ferroelectric lithium tantalate in R3c was studied in GGA-PBEsol, where its mean electronic relative permittivity equals 5.189, its long-wavelength refractive index (mean over directions) equals 2.278 and its birefringence (extraordinary less ordinary index) equals 0.032. Measurements on it find an electronic permittivity of 4.497 (single crystal, in the basal plane, 300 K, polarized infrared reflectivity), a refractive index of 2.18 (at 633 nm, zero field) and a size of the birefringence of 0.006 (single crystal, at 589 nm).

In$_2$AlP$_2$As in Cm (-2% strain applied along the [010] axis) was studied in GGA-PBEsol (remark: doubtful), where its mean electronic relative permittivity equals 11.06 and its long-wavelength refractive index (mean over directions) equals 3.326.

Within GGA-PBEsol, K$_4$ZnP$_2$ in R$\bar{3}$m (ε$_{biax}$ = +4.5% in the (0001) plane) (remark: doubtful) is found to have a mean electronic relative permittivity of 4.814.

Within GGA-PBE, KTaO3 in Pm-3m (-3% uniaxial strain along [111]) is found to have a mean electronic relative permittivity of 5.487, a long-wavelength refractive index (mean over directions) of 2.342 and a birefringence (extraordinary less ordinary index) of -0.032. In the lab, unstrained KTaO3 (Pm-3m) shows an electronic permittivity of 4.592. In the lab, unstrained KTaO3 (cubic, Pm-3m) shows a refractive index of 2.24 (single crystal, at 623 nm).

Within DFT-LDA, AlBN$_2$ in Pmc2$_1$ is found to have a mean electronic relative permittivity of 4.788 and a long-wavelength refractive index (mean over directions) of 2.188.

Within PW91, zinc-blende silicon carbide (pressurized to 12 GPa) is found to have a mean electronic relative permittivity of 6.800. When SiC (3C, F-43m) at ambient pressure is measured, the electronic permittivity is 6.52 (index squared extrapolated to zero photon energy, refractive index extrapolation).

Within PBE+D3(BJ), monoclinic sodium hydroxide (-2% strain applied along the [100] axis) is found to have a mean electronic relative permittivity of 2.336 and a long-wavelength refractive index (mean over directions) of 1.528. Measurements on unstrained NaOH (orthorhombic, Cmcm) find a refractive index of 1.47 (at 589 nm, middle principal value).

Within GGA-PBE, B2 silver(I) chloride is found to have a mean electronic relative permittivity of 5.772, a long-wavelength refractive index (mean over directions) of 2.403 and a birefringence (extraordinary less ordinary index) of 0.000. As measured, AgCl (Fm-3m) has a refractive index of 2.002 (high-frequency electronic limit, n infinity). As measured, AgCl (NaCl type, Fm-3m) has an electronic permittivity of 4 (infrared reflectivity oscillator fit).

Within GGA-PBE, InAl$_2$N$_3$ in P3m1 (remark: doubtful) is found to have a mean electronic relative permittivity of 5.771.

Within PBE+D3(BJ), Li2TeO3 in Cmm2 is found to have a mean electronic relative permittivity of 3.782 and a long-wavelength refractive index (mean over directions) of 1.945.

Within GGA-PBEsol, TiGeO$_4$ in Cmmm (+1% biaxial strain in (010), no Poisson relaxation) (remark: doubtful) is found to have a mean electronic relative permittivity of 6.069.

Mg3CdZn2Se6 in P3m1 (on the lattice of Mg3CdZn2S6) was studied in GGA-PBEsol, where its mean electronic relative permittivity equals 5.954 and its long-wavelength refractive index (mean over directions) equals 2.440.